Q: What does PET-OMat-S (machine-learned potential) give for Sn substituting for Cu in Cu2CdSiS4 (Pmn21) (1 in 8)?
A: The energy of substitution is 1.65 eV.

Task: estimate the BEEF-vdW result for substitutional Be on the Mg site (BeMg) in MgHg₂Te₃ (Imm2, #44) (substituted fraction x = 1/5) (remark: doubtful: it includes the strain energy of another functional's geometry).
Answer: energy of substitution 1.33 eV

Q: What does PET-OMat-S (machine-learned potential) give for substitutional Bi on the Co site (BiCo) in HfCoSi (Pnma, #62) (substituted fraction x = 1/8)?
A: The energy of substitution is 4.81 eV.

Q: What does TM give for substitutional Sc on the Cd site (ScCd) in chalcopyrite CdGeAs₂ (substituted fraction x = 1/10) (remark: doubtful: it includes the strain energy of another functional's geometry)?
A: The energy of substitution is -0.64 eV.

Task: estimate the HSE06 result for substitutional Sr on the K site (SrK) in ordered K₀.₅Na₀.₅CdSb (P3̄m1, #164) (substituted fraction x = 1/4).
Answer: energy of substitution -0.43 eV

Task: estimate the r2SCAN+SOC result for substitutional In on the Zn site (InZn) (next to 12 Zn) in PdZn₇ (Fm3̄m, #225) (substituted fraction x = 1/28) (remark: doubtful: it includes the strain energy of another functional's geometry).
Answer: energy of substitution 0.87 eV

Task: estimate the optB88-vdW result for substitutional Bi on the Te site (BiTe) in ordered ZnSe₀.₇₅Te₀.₂₅ (Amm2, #38) (substituted fraction x = 1/4) (remark: doubtful: it includes the strain energy of another functional's geometry).
Answer: energy of substitution 2.01 eV

Q: What does r²SCAN give for substitutional Y on the Ca site (YCa) in ordered Ba₀.₅Ca₀.₅ (R3̄m, #166) (substituted fraction x = 1/16)?
A: The energy of substitution is 0.74 eV.

Task: estimate the WC result for substitutional Ag on the Bi site (Ag_{Bi}) in tetragonal scheelite BiVO₄ (I4₁/a, #88) (substituted fraction x = 1/4) (remark: doubtful: it includes the strain energy of another functional's geometry).
Answer: energy of substitution 5.07 eV

Q: What does MACE-MPA-0 (machine-learned potential) give for Hg substituting for Ga in Ti3Ga2O (P4132) (1 in 8)?
A: The energy of substitution is 0.99 eV.

Task: estimate the r²SCAN result for substitutional C on the N site (CN) (next to 1 Mg and 3 Sc) in MgSc₆SnN₈ (P4̄2m, #111) (substituted fraction x = 1/16).
Answer: energy of substitution 4.42 eV

Task: estimate the r2SCAN+rVV10 result for substitutional Ge on the Sb site (GeSb) in Y₃SbO₇ (Cmcm, #63) (substituted fraction x = 1/4).
Answer: energy of substitution 1.53 eV